trigonal ordered W0.5Mo0.5Se2 (space group P-3m1), neutral H(i) center, 36-atom cell, from the pure elements | MACE-MPA-0+D3(BJ) (machine-learned potential) | defect formation energy 0.55 eV
rhombohedral SnCdTe2 (space group R-3m), (11-20) slab, 4.3 Å film | SevenNet-0 (machine-learned potential) | surface energy per unit area 0.06 J m-2